Computed values

Crystal & Symmetry & Method & Computed energy band gap [eV] \\
\hline
SrY$_{2}$Te$_{4}$ & No. 10 & DFT-HSE06 & 1.3 \\
full-Heusler Co$_{2}$CrGe & - & DFT-HSE06 & 0.0 \\
cubic SiP$_{2}$O$_{7}$ & No. 205 & DFT-r2SCAN & 6.7 \\
Fr2VAs2 & Ibam & DFT-HSE06 & 0.9 \\